Calculated properties

HgMn₂S₂Te (space group No. 119) | PBEsol (remark: not the ground state) | D_calc: 5.525 g/cm3 | average distance from each atom to its closest neighbor: 2.462 Å | lattice parameter a: 4.123 Å | ⟨dNN⟩ (Mn site, 4-fold coordination): 2.534 Å
CdZnSi2O6 (space group P3m1) | PBEsol | median photon energy hν for optical transitions: 6.990 eV
VW₂Se₄Te₂ (space group No. 156) | r2SCAN+D3(BJ) (remark: doubtful: so small a gap may close between the k-points) | computed bandgap energy: 0.03 eV
Co₄EuAs₃ (space group No. 123) | MACE-MPA-0 (machine-learned potential) | mean atomic volume: 16.0 Å³ per atom
AlIrCo (space group No. 216), parallel spin alignment | PBEsol | net magnetic moment μ: 0.71 μ_B/atom
Ni₃CoV₂ (space group No. 123) | r2SCAN | mean atomic volume: 11.3 Å³ per atom
B₂PN (space group No. 122) | GFN1-xTB (tight binding) | transverse acoustic velocity vT in polycrystalline form: 8.025 km/s | Debye temperature (elastic): 1280 K
ScAuIn5 (space group P4/mmm), -1% uniaxial strain along [001] | LDA | DOS within ~0.2 eV of EF: 0.449 states/eV per atom
TlNa₂PSe₄ (space group No. 121) | r2SCAN | electron band mass: 2.36 m_0
ordered Cs₀.₅Rb₀.₅O (space group No. 15) | PBEsol | harmonic average of the effective mass of holes over crystal directions: 4.254 m_0
MnBa₂O₄ (space group No. 139) | BEEF-vdW | net magnetic moment μ: 0.00 μ_B/atom
Ni₄PtHf (space group No. 216) | r2SCAN | DOS within ~0.2 eV of EF: 0.906 states/eV per atom